Calculated properties

Compound, Space group, Case, Method, Result
GaAl2As3, Imm2, at 6 GPa, DFT (PBEsol), lowest q = 0 optical phonon frequency ν_opt (minus sign if imaginary) 72.35 1/cm; mean electronic dielectric constant ε∞ 10.16; zero-frequency electronic refractive index (directional average) 3.187
SnSi5, "P-3m1, no. 164", with the lattice vectors of GeSi5, DFT (PBEsol), lowest q = 0 optical phonon frequency ν_opt (minus sign if imaginary) 35.68 1/cm